{"compound": "VS4 (11-1) contacted by RuAl (110)", "method": "r²SCAN+rVV10 with HSE06 band edges", "remark": "this method failed a lab check: a barrier's change between two metals on one substrate", "n-type Schottky barrier height [eV]": 1.00, "p-type Schottky barrier height [eV]": 0.56}